Crystal; Case; Functional; Remark; Reaction energy E_rxn, non-interacting separate adsorbates [eV]
the reaction Ru(dmpd)* → Ru(CH3C(CH)CHC(CH2)CH3)* + H* on Ru(0001); dmpd: 2,4-dimethylpentadienyl; rev-vdW-DF2; this method puts whole depositions too far uphill; -0.36
the reaction AlH(acac)* → AlH* + acac* on Mo(110); acac: acetylacetonate; optB88-vdW//rev-vdW-DF2; this method puts whole depositions too far uphill; 0.26